crystal; symmetry; system; method; remark; result
reaction Co(tmeda)Cl2(g) + 1/2 SiH2I2(g) → Co(s) + tmeda(g) + 1/2 SiCl2(g) + 1/2 I2(g) + HCl(g); -; tmeda: tetramethylethylenediamine; RPBE//rev-vdW-DF2; this method missed its lab check, putting depositions too far uphill; "reaction energy (electronic) 1.10 eV; Δ_rG at 200 °C, p_i = 1 bar for every gas -0.01 eV; Δ_rG at 300 °C, p_i = 1 bar for every gas -0.21 eV; Δ_rG at 400 °C, p_i = 1 bar for every gas -0.41 eV"
β-Si3N4; P63/m, No. 176; phosphorus–magnesium defect pair (P_{Si}–Mg_{Si}), charge -1, C1 symmetry, local vibrational mode: the highest of 4 found about its light atoms, mostly of atoms other than the defect's P; r²SCAN; further local modes may be missing; harmonic frequency ω 1214 cm-1
model native oxide of W: a-WO3, 4.1 OH nm⁻²; -; bis(cyclopentadienyl)dihydridomolybdenum adsorbed, in-plane cell area 1.46 nm²; transition-state theory on rev-vdW-DF2//r2SCAN+rVV10; "not checked against measurements; one patch of a glass that a learned potential made"; "molecular desorption activation energy from the local Arrhenius slope at 250 °C 1.08 eV; 150 °C rate constant for desorption as the intact molecule, as log10(k/s⁻¹) 4.7; 250 °C rate constant for desorption as the intact molecule, as log10(k/s⁻¹) 7.2; 350 °C rate constant for desorption as the intact molecule, as log10(k/s⁻¹) 8.8; 450 °C rate constant for desorption as the intact molecule, as log10(k/s⁻¹) 10.0"
GeH4 adsorbed on bare NiAl(110); -; coverage 1.08 per nm², intact; rev-vdW-DF2; "the same calculation in r2SCAN+rVV10 missed its lab check; at best metastable, as a reacted form is lower in r2SCAN+rVV10"; adsorption energy, defined as E(adsorbate/surface) − E(surface) − E(free adsorbate) -0.19 eV
low-density amorphous structure of InGaZnO4 at 5.24 grams per cubic centimetre; -; "Ga atom (neighbours O at 1.85, 1.86 and 1.87 Å; nearest metal Ga at 2.95 Å; 1.8 Å from the defect) with the most spin in its sphere at an O vacancy (charge +1; the missing O was bonded to 1 Ga and 3 Zn; nearest metals Ga at 1.8 Å, Zn at 2.5 Å, Zn at 2.5 Å, Zn at 2.7 Å and Zn at 3.7 Å)"; LAK on r2SCAN geometries; "a learned potential made the glass; this form is never the stable one in HSE06"; "s-projected atomic spin population (PAW sphere) 0.135 electrons; p-projected spin density integrated over the atomic PAW sphere 0.116 electrons; local d spin magnetization in the PAW sphere 0.000 electrons"
Si(111), with one H on each top Si atom; -; "band of the rock of CH3 bonded to N (mixed with the rock of CH3 bonded to C; the higher in wavenumber of 2 such; 3 modes per cell) at the reacting site after the step Si-H* + Hf(NEtMe)4 → Si-Hf(NEtMe)3* + HNEtMe, 1.2 nm² cell"; r2SCAN+rVV10; "not checked against measurements; this method's intensities are noisy on Si and Ge, and weak ones by twofold or more; the product may have lower forms"; IR intensity per cell with the field normal to the surface 12 km/mol
Al; Fm-3m; (001) top surface, current along [110], single crystal with fully diffuse surfaces; r2SCAN + a Boltzmann size-effect model; not checked against measurements; "resistivity of a 5 nm wide square wire at 295 K 13.1 uOhm cm; resistivity of a 10 nm wide square wire at 295 K 7.59 uOhm cm; resistivity of a 20 nm wide square wire at 295 K 4.80 uOhm cm"
aqueous-phase Si–N bond scission by F⁻/NH4⁺ in the SiN_x model cluster Si(OH)3-NH2; -; explicit solvation by 3 extra waters, 1 molar etchant in preassociated form, associative channel, distinct from the lowest channel identified; LC-ωPBE-D3(BJ)/SMD//B3LYP-D4; "this method missed its lab check; ωB97M-V's Si-N barriers are far below those from measured etch rates"; Δ‡G at 25 °C (greatest increase from the reactants or any preceding local minimum) 44.5 kJ/mol
fluorinated β-Ga2O3(010) with 11.6×10¹⁴ F/cm²; -; reaction GaCl* + 2 F* → Ga vacancy + GaF2Cl(g) at a top Ga atom (originally bonded to 3 F and 2 O), 1.37 nm² slab cell; ωB97M-V//r2SCAN+rVV10; "not checked against measurements; the surface is metastable, as it has a lower form"; desorption energy of the volatile etch product 4.86 eV
amorphous oxide with a metal composition of In:Ga:Zn = 1:2:1; -; "Ga atom (with a share of the trapped electrons; neighbours O at 1.89, 1.91 and 2.00 Å; nearest metal In at 2.76 Å; 1.65 Å from the defect) at an O vacancy (charge 0; the missing O was bonded to 1 In, 2 Ga and 1 Zn; nearest metals Ga at 1.6 Å, In at 1.7 Å, Ga at 2.5 Å, Zn at 2.6 Å and In at 3.8 Å)"; r2SCAN ΔSCF; "not checked against measurements; a learned potential made the glass"; ΔBE(Ga 2p) relative to the Ga mean in the defect-free film -0.78 eV
gas-phase dissociative ionization e⁻ + AlMeEt → AlEt⁺ + CH3 + 2 e⁻; -; -; CCSD(T)//ωB97X-D3(BJ); not checked against measurements; thermochemical threshold at 0 K 9.43 eV
gas-phase dissociative electron attachment e⁻ + RhH(chd) → Rh(chd) + H⁻; -; chd: 1,3-cyclohexadiene; B2GP-PLYP-D3(BJ)//ωB97X-D3(BJ); not checked against measurements; thermochemical threshold at 0 K 2.58 eV
4H-SiC (P63mc) with As on 2.78% of the C sites (1.3×10²¹ cm⁻³); -; periodic array of neutral dopants, site beside 4 Si (hexagonal), at the undoped r2SCAN lattice, site symmetry 3m, no spin-orbit coupling; HSE06 on r2SCAN geometries; not checked against measurements; calculated band gap E_g of the undoped host 3.137 eV
polar orthorhombic (space group No. 29) HfO2 co-substituted with La (12.5% of cation sites) and Ce (6.25% of cation sites) plus compensating O-site vacancies (3.12% of O sites); -; mechanically free, single SQS configuration Hf26La4Ce2O62, uniform polarization flip, spacer layers turn polar and polar layers turn into spacers; HSE06 on r2SCAN+rVV10 geometries; "not checked against measurements; the polar phase is strongly distorted"; ΔE_sw (switching barrier) 29.9 meV per formula unit
gaseous MoO2(OH)⁺; -; singlet, cation of: hydroxodioxomolybdenum; ωB97X-D3(BJ); -; "Hirshfeld partial charge on molybdenum 1.39 e; Hirshfeld charge on each terminal O atom bonded to the central Mo -0.19 e; Hirshfeld charge of the hydroxo ligand 0.00 e"
clean Mo(110); -; "bis(ethylbenzene)molybdenum adsorbed on a full inhibitor layer of (dimethylamino)trimethylsilane (bound by SiMe3(NMe2) → SiC5H14N* + ½ H2; 2.0 per nm²), in-plane cell area 1.54 nm²"; transition-state theory on optB88-vdW//r2SCAN+rVV10; "not checked against measurements; a structure isn't fully relaxed; with estimated vibrations"; "molecular desorption activation energy from the local Arrhenius slope at 250 °C 0.83 eV; 150 °C rate constant for desorption as the intact molecule, as log10(k/s⁻¹) 8.5; 250 °C rate constant for desorption as the intact molecule, as log10(k/s⁻¹) 10.5; 350 °C rate constant for desorption as the intact molecule, as log10(k/s⁻¹) 11.7"
α-Al2O3; R-3c; interstitial Fe, charge -1, spin 1/2, about C1 symmetry, nucleus: Al with 4 O at 1.79 to 2.04 Å and 1 Fe at 2.16 Å, 2.16 Å from the atom with the most spin; HSE06; this charge is never the stable one; "e²qQ/h of ²⁷Al -15.0 MHz; η 0.45; Voronoi spin population of the atom -0.088 electrons; s-projected spin magnetization within the atom's PAW sphere -0.033 electrons; p-projected spin magnetization within the atom's PAW sphere -0.026 electrons; d-projected spin magnetization within the atom's PAW sphere -0.005 electrons"
alpha-quartz SiO2; P3221; Al on Si's site next to B on Si's site, charge -1, spin 1/2, about C1 symmetry, nucleus: Si with 4 O at 1.59 to 1.63 Å, 3.24 Å from the atom with the most spin; r2SCAN on HSE06 geometries; HSE06, which gave the structure, may spread the hole too far; Voronoi spin population of the atom -0.001 electrons
Ge(100)-2×1 with the dangling bond of every dimer atom saturated by one H; -; etch step (*Ge)2(*GeH)GeH + HBr(g) → (*Ge)2(*GeH)GeBr + H2(g) (HBr replacing H), A_cell = 1.28 nm²; transition-state theory on HSE06-D3(BJ)//r2SCAN+rVV10 with a ωB97M-V cluster correction; "r2SCAN+rVV10 missed its lab check on barriers; a lower path may exist"; "log10 of the reaction rate per free site in s⁻¹ from the gas phase at 1 Torr and 25 °C -13.9; log10 of the reaction rate per free site in s⁻¹ from the gas phase at 1 Torr and 250 °C -6.5; log10 of the reaction rate per free site in s⁻¹ from the gas phase at 1 Torr and 600 °C -2.3; log10 k (k in s⁻¹, reaction from the adsorbed state, 25 °C) -7.9; log10 k (k in s⁻¹, reaction from the adsorbed state, 250 °C) 1.0"
C2H5* → CH3* + CH2* on TaN(10-11) (ε phase, N-term.); -; -; rev-vdW-DF2; -; "C–C distance at the transition state (breaking bond) 2.20 Å; rigid-slab imaginary frequency at the first-order saddle point, given as a positive number 486 cm-1; transition-state net Bader charge of the adsorbate -0.75 e; ZPE correction to the forward barrier -0.14 eV"
a-HfO2 slab with 6.7 surface OH per nm²; -; "reaction [C5H7O2]* + Ru(tmm)(CO)3 → [C5H7O2]Ru(tmm)(CO)2* + CO (Ru(tmm)(CO)3 = tricarbonyl(trimethylenemethane)ruthenium) at a full inhibitor layer of acetylacetone (enol) (bound by Hacac + OH* → C5H7O2* + H2O; 3.3 per nm²), less one molecule per cell,, in-plane cell area 1.19 nm²"; HSE06-D3(BJ)//r2SCAN+rVV10; "not checked against measurements; an unconfirmed saddle; one patch of a glass that a learned potential made"; "apparent activation energy relative to the separated reactants 1.69 eV; transition-state energy relative to the adsorbed state 2.25 eV"
rutile TiO2; P42/mnm, No. 136; titanium vacancy (V_{Ti}), charge 0, spin 1, about C1 symmetry, nucleus: O with 1 O at 1.21 Å, part of the defect and with the most spin; HSE06; the state is in doubt; "oxygen-17 hyperfine interaction tensor eigenvalue closest to zero 56.2 MHz; intermediate-magnitude principal value of the ¹⁷O hyperfine tensor -92.1 MHz; largest-magnitude principal value of the ¹⁷O hyperfine tensor -95.4 MHz; core-polarisation term of the isotropic ¹⁷O HFCC 81.3 MHz"
Zr-doped rutile TiO2 (3 Zr replacing Ti in 8 formula units); -; single SQS, zero stress, space group Cm, ideal rutile axes with a ≤ b; LDA; not checked against measurements; "unit cell parameter a 4.655 Å; b 4.657 Å; c lattice parameter 3.036 Å; formula unit volume V_fu 32.91 Å³; maximum lattice angle deviation from 90° 0.2 °"
wurtzite ZnO; P63mc, No. 186; fluorine interstitial (F_{i}), q = -1, without phonon-carrier scattering, orientational average; HSE06 (partly with r2SCAN force constants) + T-matrix and Boltzmann transport; "the same calculation in r2SCAN missed its lab check on dopants that give free carriers; the defect's scattering is probably a little low"; "concentration of defects at which the phonon thermal conductivity at room temperature falls by 10% 3.7e+19 per cm³; concentration of defects at which the phonon thermal conductivity at room temperature falls by 50% 4.7e+20 per cm³"